SevenNet-l3i5 (machine-learned potential) gives CdMnS₂ (space group P3̄m1, #164) (remark: not the ground state) an elastic modulus C44 of 4.07 GPa, a ν (Hill average) of 0.423, an isotropic aggregate VP of 4.187 km/s, a transverse sound velocity vt of the polycrystalline aggregate of 1.526 km/s and a Debye characteristic temperature from elastic data of 191.9 K. r2SCAN+D4 gives In₂GaPSb₂ (space group P3m1, #156) (remark: doubtful) an elastic modulus C44 of 26.19 GPa, a ν (Hill average) of 0.290, an empirically predicted hardness HV of 4.005 GPa, an isotropic aggregate VP of 4.084 km/s, a transverse sound velocity vt of the polycrystalline aggregate of 2.220 km/s and a Debye characteristic temperature from elastic data of 238.6 K. Experiment gives Au (Fm-3m) a C44 of 42 GPa (fcc). PBEsol gives fcc gold an elastic modulus C44 of 38.58 GPa. LDA predicts that PbSnS₂ (space group R3̄m, #166) has an elastic modulus C44 of 58.33 GPa.